Simulation summary

W at the Σ19 (331)[1-10] symmetric tilt grain boundary in fcc Cu (substituting for Cu on the boundary plane, one solute atom per 1.11 nm²) was studied in r2SCAN (remark: this method missed its lab check), where its segregation energy relative to a substitutional site in bulk Cu (negative = favorable segregation) equals -0.13 eV.